Calculated properties

Pb3SeTe2 (space group C2/c) / GGA-PBEsol / energy relative to the Immm order: -0.194 meV/atom
FeSi-type OsSi (space group #198) / GGA-PBE (remark: without LO-TO splitting) / highest zone-center phonon: 469 cm⁻¹
ordered Mg0.5Cd0.5SnO3 (space group #146), +1.5% uniaxial strain parallel to [0001] / GGA-PBEsol / electron effective mass: 0.22 electron masses
intermetallic Hf3Sn (space group #225) / r²SCAN / formation energy: -0.03 eV per atom
B2Al2P3As (space group #38) / PET-OMat-S (machine-learned potential) / formation energy: -0.20 eV per atom
ordered Zr0.5Ti0.5O2 (space group #115) / MACE-MPA-0+D3(BJ) (machine-learned potential) / volume: 10.8 Å³ per atom
cubic PbCsF3 (space group #221) / GGA-PBEsol (remark: doubtful) / lowest optical phonon at the zone centre (negative if imaginary): -71.38 cm⁻¹
R8 Si (space group #148) / GGA-PBE (remark: doubtful: it includes the strain energy of another functional's geometry) / energy relative to the Ia-3 structure: 2.06 meV/atom
ReNiP (rhenium nickel phosphide) (space group #216) / GGA-PBEsol / density of states within about 0.2 eV of the Fermi level: 1.039 states/eV per atom / mean Fermi velocity: 2.142 10⁵ m/s
SnCdBi4Te8 (tin cadmium bismuth telluride), atomically thin sheet / GGA-PBEsol (remark: doubtful) / electron affinity: 5.07 eV
Pd6AlBBi (space group P-6) / r²SCAN / lattice constant a: 7.065 Å / lattice constant c: 3.130 Å / density: 10.86 g/cm³ / mean distance to the nearest neighbour: 2.416 Å
CoPt2NiSi4 (space group Pm), -3% uniaxial strain along [001], other dimensions held / GGA-PBEsol / density of states within about 0.2 eV of the Fermi level: 0.250 states/eV per atom / energy relative to the unstrained cell: 12.51 meV/atom / uniaxial stress, positive in tension: -10.35 GPa